Simulation summary

Calculations on Al5P3S3 in Pmm2 with r²SCAN (remark: without LO-TO splitting) yield a highest Γ-point phonon frequency of 526 1/cm.

Calculations on BaCa4Cu2N4 in P4/ncc (at 600 K) with r²SCAN yield a lattice heat conductivity of 2.1 W m⁻¹ K⁻¹, a kL (no isotope scattering) of 2.1 W m⁻¹ K⁻¹, a κL at 100 nm grain size of 1.7 W m⁻¹ K⁻¹, a lattice contribution to the thermal diffusivity of 1.0 mm²/s, a ρc_v of 2.07 MJ/(m³ K) and a heat-capacity-weighted phonon–phonon linewidth in per cent of frequency of 3.6.